Computed values

According to ωB97M-V//r2SCAN+rVV10, butanethiol adsorbed on amorphous Si<sub>2</sub>N<sub>2</sub>O surface terminated with 1.7 NH<sub>2</sub>, 3.4 OH and 3.4 NH groups per nm² (1.18 nm² supercell) (remark: not checked against measurements; one patch of a glass that a learned potential made; the slab has a lower form) has a molecular adsorption energy (negative if bound) of -0.73 eV.
At the HSE06-D3(BJ)//r2SCAN+rVV10 level, methoxo(methyl)bis(methylcyclopentadienyl)hafnium adsorbed on β-Si3N4(0001) with 6.0 OH and 6.0 NH per nm² (1.50 nm² cell) (remark: not checked against measurements; the slab has a lower form) shows a molecular adsorption energy (negative if bound) of -1.18 eV.
According to rev-vdW-DF2//r2SCAN+rVV10, WF6 adsorbed on a full inhibitor layer of acetic acid (bound by AcOH → C2H3O2* + ½ H2; 5.6 per nm²) on bare TiN(100) (1.78 nm² cell) (remark: not checked against measurements; its electronic state is in doubt; the adsorbed precursor is ionized, so this holds only at about one per cell) has a molecular adsorption energy (negative if bound) of -0.82 eV.
According to r2SCAN+rVV10, pentanenitrile adsorbed on bare ruthenium(0001) (1.01 nm² supercell) has a molecular adsorption energy (negative if bound) of -2.47 eV.
According to HSE06-D3(BJ)//r2SCAN+rVV10, MoO2Cl2 adsorbed on a full inhibitor layer of ethanol (bound by EtOH + OH* → C2H5O* + H2O; 5.9 per nm²) on amorphous HfO2 with 6.7 OH per nm² (1.19 nm² cell) (remark: not checked against measurements; one patch of a glass that a learned potential made) has a molecular adsorption energy (negative if bound) of -0.74 eV.
According to rev-vdW-DF2//r2SCAN+rVV10, HfCl4 adsorbed on a full inhibitor layer of (3-aminopropyl)triethoxysilane (bound by APTES + H* → SiC7H18NO2* + C2H6O; 1.4 per nm²), less one molecule per cell, on a-SiO<sub>2</sub> slab with 4.1 surface OH per nm² (1.45 nm² supercell) (remark: not checked against measurements; one patch of a glass that a learned potential made; the slab has a lower form) has a molecular adsorption energy (negative if bound) of -1.48 eV.
At the optB88-vdW//r2SCAN+rVV10 level, tricarbonyl(trimethylenemethane)ruthenium adsorbed on a full inhibitor layer of butanethiol (bound by BuSH + OH* → C4H9S* + H2O; 3.1 per nm²) on a-Ta<sub>2</sub>O<sub>5</sub> slab with 4.7 surface OH per nm² (1.27 nm² supercell) (remark: not checked against measurements; one patch of a glass that a learned potential made; the slab has a lower form) shows a molecular adsorption energy (negative if bound) of -0.85 eV.
At the r2SCAN+rVV10 level, tricarbonyl(cycloheptatriene)molybdenum adsorbed on a full inhibitor layer of ethanol (bound by EtOH + OH* → C2H5O* + H2O; 5.4 per nm²) on a-Al<sub>2</sub>O<sub>3</sub> slab with 7.2 surface OH per nm² (1.11 nm² supercell) (remark: not checked against measurements; one patch of a glass that a learned potential made; the slab has a lower form) shows a molecular adsorption energy (negative if bound) of -0.68 eV.